DFT results

Al3 Co1 Ni2 (P-3m1, No. 164), (10-10) face, 7.0 Å thick layer / r²SCAN+rVV10 / electron work function 4.53 eV